Calculated properties

Calculations on monoclinic RbInP (C2/m, No. 12) with r2SCAN yield a cell parameter a of 11.38 Å, a unit-cell parameter b of 4.198 Å, a c of 8.493 Å, a crystal density of 4.390 g/cm3, an average nearest-neighbor distance of 2.873 Å and a lattice angle β of the conventional cell of 120.4 degrees. Calculations on tetragonal ordered In₀.₈Ga₀.₂N (I4/m, No. 87) with HSE06 yield a cell parameter a of 7.207 Å, a c of 4.587 Å, a crystal density of 8.349 g/cm3, an average nearest-neighbor distance of 2.212 Å, a smallest first-neighbour distance of nitrogen of 2.162 Å and a distance from nitrogen to the furthest atom in its first coordination sphere of 2.408 Å.